{"formula": "AlScB₂N₄", "sg": "Pm, No. 6", "xc": "r2SCAN meta-GGA", "remark": "doubtful: the cell and its end members may not have kept one structure", "ScAl₃N₄–ScB₃N₄ mixing energy (Pm endmembers as reference) [meV per atom]": 133.2}